Computed values

SevenNet-0 (machine-learned potential) predicts that thallium bismuth telluride (TlBiTe2) in R-3m has a Hill shear modulus of 12.23 GPa, a Hill-averaged Young's modulus of 31.69 GPa, a single-crystal elastic constant C11 of 45.66 GPa, a single-crystal elastic constant C12 of 15.49 GPa, a single-crystal elastic constant C13 of 20.07 GPa and a single-crystal elastic constant C33 of 32.34 GPa.